Computed values

B3LYP-D4/C-PCM gives the third intermediate in the aqueous cleavage of the Ta-O bond of TaO(OH)2-OTaO(OH)2 (a cluster model of Ta2O5) by oxalic acid (3 further explicit waters, etchant at 1 mol/L, a path on which the metal first binds the new group; at this point: with the bond whole and a new group other than water on the metal) a d(Ta–O) for the bond to the leaving group of 2.113 Å.
B3LYP-D4/C-PCM gives the 2nd TS for Ta-O cleavage with HF2⁻(aq) as the etching species and the TaO(OH)2-OTaO(OH)2 cluster standing in for Ta2O5 (1 further explicit water, etchant at 1 mol/L, a path on which the metal first binds the new group; at this point: Ta-F forms and H transfer) a d(Ta–O) for the bond to the leaving group of 1.878 Å, an imaginary frequency magnitude of 77 cm^-1, a r(Ta–F, forming) of 3.072 Å and an attack angle relative to the bond to the leaving group of 75 °.